First-principles data

Compound & Symmetry & System & Theory & Result \\
\hline
SiGe & R3m & neutral Si interstitial, under +0.5% of biaxial strain in the (0001) plane ({111} on the underlying cubic axes), 32-atom cell & r²SCAN & calculated electronic gap between occupied and empty levels 0.000 eV \\
(0001)-oriented rhombohedral Zr3CN surface & R-3 & 15.8 Å thick & PET-OMat-S (machine-learned potential) & surface energy 2.6 J/m2 \\